First-principles data

Calculations on CsF6InPd [F-43m] with r2SCAN meta-GGA yield a highest magnetic moment on any atom of 1.45 μB, a magnetization of 0.00 T and a min(E_non-FM) − EFM of -25 meV per magnetic atom. With r2SCAN meta-GGA, we obtain for Co9P [C2/m] a highest magnetic moment on any atom of 2.01 μB, a magnetization of 1.65 T, a spin polarization ratio at the Fermi energy (absolute value) of 61 % and a min(E_non-FM) − EFM of 35 meV per magnetic atom. Calculations on Cr3FeS6 [I41/amd] with r2SCAN meta-GGA yield a highest magnetic moment on any atom of 3.49 μB, a magnetization of 0.25 T and a min(E_non-FM) − EFM of -113 meV per magnetic atom. With r2SCAN+U, we obtain for Li3Mn2In3O8 [P-4m2] a highest magnetic moment on any atom of 4.23 μB, a magnetization of 0.00 T and a min(E_non-FM) − EFM of -45 meV per magnetic atom.